Computed values

1. Y2CuAu3Si4 (No. 115): r2SCAN 3p-projected electron count per Si site in the occupied bands 3.1, occupied Si 3p band centre relative to EF -4.10 eV
2. CuMnIn2Se4 (I-42m): r2SCAN+rVV10 5p-projected electron count per In site in the occupied bands 1.5, 4p-projected electron count per Se site in the occupied bands 4.7, occupied Se 4p band centre relative to EF -4.69 eV
3. Ba2AuIn2 (No. 12): r2SCAN 5p-projected electron count per In site in the occupied bands 2.7, occupied In 5p band centre relative to EF -1.64 eV
4. MoPt2GeSi2 (No. 26): r2SCAN 4d-projected electron count per Mo site in the occupied bands 5.6, occupied Mo 4d band centre relative to EF -3.00 eV, 5d-projected electron count per Pt site in the occupied bands 8.9, occupied Pt 5d band centre relative to EF -4.52 eV, 4s-projected electron count per Ge site in the occupied bands 1.4, occupied Ge 4s band centre relative to EF -9.64 eV
5. BaSc2Te4 (Cmcm): r2SCAN+rVV10 5p-projected electron count per Ba site in the occupied bands 6.0, barium 5p band centre (filled states only, valence band top at zero) -13.31 eV, 3d-projected electron count per Sc site in the occupied bands 1.7, scandium 3d band centre (filled states only, valence band top at zero) -2.38 eV, 5s-projected electron count per Te site in the occupied bands 1.8, tellurium 5s band centre (filled states only, valence band top at zero) -10.70 eV
6. SrLaTi2O6 (No. 7): r2SCAN+U 2p-projected electron count per O site in the occupied bands 5.0, oxygen 2p band centre (filled states only, valence band top at zero) -5.02 eV
7. Rb3NaPb2F9 (No. 164): r2SCAN 4p-projected electron count per Rb site in the occupied bands 6.0, occupied Rb 4p band centre relative to EF -10.14 eV, 6s-projected electron count per Pb site in the occupied bands 1.6, occupied Pb 6s band centre relative to EF -5.54 eV, 6p-projected electron count per Pb site in the occupied bands 0.7, occupied Pb 6p band centre relative to EF -4.74 eV
8. C8H11N9O5 (No. 11): r2SCAN+rVV10 2p-projected electron count per N site in the occupied bands 3.0, nitrogen 2p band centre (filled states only, valence band top at zero) -4.76 eV
9. TlCuPaS4 (No. 11): r2SCAN 6s-projected electron count per Tl site in the occupied bands 1.9, occupied Tl 6s band centre relative to EF -4.66 eV, 6p-projected electron count per Tl site in the occupied bands 0.8, 3d-projected electron count per Cu site in the occupied bands 9.6, occupied Cu 3d band centre relative to EF -2.85 eV, 6d-projected electron count per Pa site in the occupied bands 2.7
10. SrMg2Ag2Sn2 (No. 166): r2SCAN 4d-projected electron count per Ag site in the occupied bands 9.8, occupied Ag 4d band centre relative to EF -5.36 eV, 5s-projected electron count per Sn site in the occupied bands 1.7, occupied Sn 5s band centre relative to EF -7.54 eV, 5p-projected electron count per Sn site in the occupied bands 4.0, occupied Sn 5p band centre relative to EF -2.31 eV
11. PbEu2S3 (No. 164): r2SCAN+rVV10 6s-projected electron count per Pb site in the occupied bands 1.9, occupied Pb 6s band centre relative to EF -8.58 eV, 6p-projected electron count per Pb site in the occupied bands 1.5, 5d-projected electron count per Eu site in the occupied bands 1.4, 4f-projected electron count per Eu site in the occupied bands 6.9, occupied Eu 4f band centre relative to EF -0.29 eV
12. La2Au4InGe3 (No. 115): r2SCAN 5d-projected electron count per La site in the occupied bands 2.1, occupied La 5d band centre relative to EF -2.65 eV, 4f-projected electron count per La site in the occupied bands 0.2, occupied La 4f band centre relative to EF -1.94 eV, 5d-projected electron count per Au site in the occupied bands 9.5, occupied Au 5d band centre relative to EF -5.25 eV